Calculated properties

With r2SCAN, we obtain for the point defect Fe_i in cubic dysprosium oxide (remark: a lower state may be missing) a number of unpaired electrons (q = +5) of 3, a number of unpaired electrons (q = +3) of 5, a number of unpaired electrons (q = +2) of 4, a number of unpaired electrons (q = +1) of 3, a number of unpaired electrons (q = 0) of 2 and a number of unpaired electrons (q = -1) of 1. With r2SCAN+rVV10, we obtain for the point defect Au_As in alpha-arsenic triselenide (occupying 4e with 3 Se neighbours at an average 2.43 Å) (remark: a lower state may be missing; the spin is unsure) a number of unpaired electrons (q = +1) of 1, a number of unpaired electrons (q = 0) of 0.0 and an on-site magnetic moment of Au in the +1 charge state, integrated over the PAW sphere of 0.17 Bohr magnetons. With r2SCAN, we obtain for interstitial Mo in MgZnO2 (space group Pmc21) (an ordered alloy) (remark: the spin is unsure; a lower state may be missing) a number of unpaired electrons (q = +5) of 1, a number of unpaired electrons (q = +3) of 1 and a number of unpaired electrons (q = +2) of 2. Calculations on the point defect Ce_Ta in ferroelectric lithium tantalate (space group R3c) with r2SCAN yield a number of unpaired electrons (q = +3) of 0.0, a number of unpaired electrons (q = +1) of 0.0, a number of unpaired electrons (q = -1) of 0.0, a number of unpaired electrons (q = -2) of 1 and an on-site magnetic moment of Ce in the -2 charge state, integrated over the PAW sphere of 0.83 Bohr magnetons. Calculations on the point defect Ru_Mg in ordered Mg0.25Zn0.75Se (space group P-43m) (atomically ordered alloy) with r2SCAN (remark: the spin is unsure) yield a number of unpaired electrons (q = +2) of 0.0, a number of unpaired electrons (q = +1) of 1, a number of unpaired electrons (q = -1) of 3, an on-site magnetic moment of Ru in the +1 charge state, integrated over the PAW sphere of 0.69 Bohr magnetons and an on-site magnetic moment of Ru in the -1 charge state, integrated over the PAW sphere of 2.28 Bohr magnetons. Calculations on Ni on Ge's site in alpha-quartz GeO2 (space group P3121) with r2SCAN yield a number of unpaired electrons (q = +4) of 0.0, a number of unpaired electrons (q = +2) of 0.0, a number of unpaired electrons (q = 0) of 4, a number of unpaired electrons (q = -1) of 3 and a number of unpaired electrons (q = -2) of 2. Calculations on the point defect Rh_Ga in ordered Ga0.875Al0.125As (space group F-43m) (ordered-alloy cell, site 4a, As coordination number 4, mean interatomic distance to these As atoms 2.46 Å) with r2SCAN (remark: the spin is unsure) yield a number of unpaired electrons (q = +2) of 0.0, a number of unpaired electrons (q = +1) of 1, a number of unpaired electrons (q = 0) of 0.0, a number of unpaired electrons (q = -1) of 1, a number of unpaired electrons (q = -2) of 2 and an on-site magnetic moment of Rh in the +1 charge state, integrated over the PAW sphere of 0.45 Bohr magnetons. Calculations on substitutional vanadium on the B site in cubic boron arsenide (space group F-43m) with r2SCAN yield a number of unpaired electrons (q = 0) of 2, a number of unpaired electrons (q = -1) of 3, an on-site magnetic moment of V in the 0 charge state, integrated over the PAW sphere of 1.66 Bohr magnetons and an on-site magnetic moment of V in the -1 charge state, integrated over the PAW sphere of 1.98 Bohr magnetons. Calculations on the point defect P_i in corundum (alumina) with r2SCAN (remark: the spin is unsure; a lower state may be missing; the guest may have taken a host atom's site) yield a number of unpaired electrons (q = -3) of 0.0. Calculations on the point defect Au_La in hexagonal lanthanum oxide with r2SCAN (remark: the spin is unsure) yield a number of unpaired electrons (q = +4) of 0.0, a number of unpaired electrons (q = +3) of 1, a number of unpaired electrons (q = +2) of 0.0, a number of unpaired electrons (q = 0) of 0.0, a number of unpaired electrons (q = -2) of 0.0 and a number of unpaired electrons (q = -4) of 0.0. Calculations on Ba on Al's site in Al2SbAs (space group P-4m2) (an ordered alloy) with r2SCAN+rVV10 yield a number of unpaired electrons (q = +1) of 0.0, a number of unpaired electrons (q = 0) of 1, a number of unpaired electrons (q = -1) of 0.0 and an on-site magnetic moment of Ba in the 0 charge state, integrated over the PAW sphere of 0.03 Bohr magnetons. With r2SCAN+rVV10, we obtain for the point defect Ir_Al in ordered AlSb0.75As0.25 (space group P-43m) (atomically ordered alloy) (remark: the spin is unsure) a number of unpaired electrons (q = +2) of 0.0.